Crystal  Space group  Case  lab value  Functional  Remark  Result
orthorhombic Al₂PoTe₂  Imm2, #44  -  -  DFT-r2SCAN  -  hole mass (harmonic mean over directions) 0.588 m_e; shear modulus (Hill average) 15.66 GPa; Young's modulus (Hill average) 38.89 GPa; Poisson's ratio (Hill average) 0.242; longitudinal speed of sound in a polycrystal 2.995 km/s
C8H10N14O4  P-1  +2% biaxial strain in the (001) plane, other dimensions held  -  HSE06+D3  -  mean distance to the nearest neighbour 1.176 Å; shortest distance from H to its first shell of neighbours 1.015 Å; longest distance from H to its first shell of neighbours 1.084 Å
tetragonal SnInCu  P4mm, #99  at p = 4 GPa  -  optB88-vdW  -  density of states within about 0.2 eV of the Fermi level 0.410 states/eV per atom
tetragonal Hf₆Ta  I4/mmm, #139  -  -  PET-MAD-S 1.6 (machine-learned potential)  without LO-TO splitting  top optical phonon 153 cm⁻¹
monoclinic Ni₈CoFe₃  C2/m, #12  -  -  DFT (LDA)  -  density of states within about 0.4 eV of the Fermi level 0.953 states/eV per atom; spin polarisation near the Fermi level -48.57 %; largest spin moment on one atom 2.699 μB
wurtzite ZnTe  P6₃mc, #186  biaxial ε∥ = +1.5%, (112̄0) plane  unstrained ZnTe (zincblende, F-43m): hole mass 0.65 m_e (300 K)  AM05  -  hole mass (harmonic mean over directions) 0.207 m_e
rhombohedral Sb₂S₂Se  R3̄m, #166  -  -  PET-OMat-S+D3(BJ) (machine-learned potential)  -  energy of formation -0.3 eV per atom
monoclinic Ru₂CaS₅O  Cm, #8  -1% axial strain in the [100] direction  -  DFT-r2SCAN  -  volume 17 Å³ per atom
triclinic TiCuO₃  P1̄, #2  -  -  LDA+U  -  net moment 0.1 μB per atom
tetragonal SiH₈  I4̄m2, #119  at p = 1 GPa  -  r2SCAN+D3(BJ)  -  lowest optical phonon at the zone centre (negative if imaginary) 58.26 cm⁻¹
monoclinic Au₇Mn₅  C2/m, #12  -  -  DFT-r2SCAN  -  density of states within about 0.4 eV of the Fermi level 0.386 states/eV per atom; spin polarisation near the Fermi level -29.11 %; largest spin moment on one atom 4.188 μB
hexagonal Ga₂Mo  P6₂22, #180  biaxial ε∥ = -0.75%, (0001) plane  -  DFT-PBEsol  -  volume 17 Å³ per atom
trigonal Sn₄GeS₄Se₆  P3m1, #156  +3.6% axial strain in the [0001] direction  -  MACE-MPA-0+D3(BJ) (machine-learned potential)  -  energy relative to the unstrained cell 2.973 meV/atom; uniaxial stress, positive in tension 1.111 GPa
monoclinic C₂₀H₁₄S₂  P2₁/c, #14  at p = 4 GPa  -  r2SCAN+D3(BJ)  -  mean electron mass 1.15 electron masses
orthorhombic LiCo₂Zr₂  Immm, #71  -3% axial strain in the [010] direction  -  DFT (LDA)  doubtful: the average over energy may be far from the value at the Fermi level itself, and can even change the other way  density of states within about 0.2 eV of the Fermi level 0.786 states/eV per atom
InGaSb2  P4/mmm  +3% uniaxial strain along [110]  -  DFT-r2SCAN  -  lattice constant a 4.236 Å; density 6.687 g/cm³; longest distance from Sb to its first shell of neighbours 3.050 Å
monoclinic PbSnFe₁₀  C2/m, #12  -  -  DFT-r2SCAN  -  density of states within about 0.4 eV of the Fermi level 0.615 states/eV per atom; spin polarisation near the Fermi level -47.77 %; largest spin moment on one atom 2.885 μB
cubic ZnRuBa₂O₆  Fm3̄m, #225  -  -  DFT-r2SCAN  not the ground state  volume 13 Å³ per atom
orthorhombic VInO₄  -  (001) biaxial strain, ε∥ = +3%, ε⊥ = 0  -  DD-r2SCANH  -  theoretical smallest direct gap 5.927 eV
GdMnSi  P4/nmm  -1% biaxial strain in the (100) plane  -  PBEsol+DMFT  -  largest lasting moment of a d shell in the paramagnet 1.898 μB; largest instantaneous moment of a d shell 2.602 μB
TiVGe4  F222  -  -  optB88-vdW  -  density of states within about 0.2 eV of the Fermi level 0.461 states/eV per atom
YPt2Ge2  P4/nmm  -  -  HISS+SOC  -  density of states within about 0.2 eV of the Fermi level 0.428 states/eV per atom
UCoGa5  P4/mmm  +1.5% biaxial strain in the (001) plane  -  PET-MAD-S 1.6 (machine-learned potential)  -  energy relative to the unstrained cell 4.367 meV/atom; mean in-plane stress, positive in tension 2.721 GPa
α-V₂O₅  Pmmn, #59  shear strain of +1.5% between the [001] and [010] directions  unstrained V2O5 (Pmmn): band gap 2.17 eV  DFT (LDA)  -  theoretical band gap 1.6 eV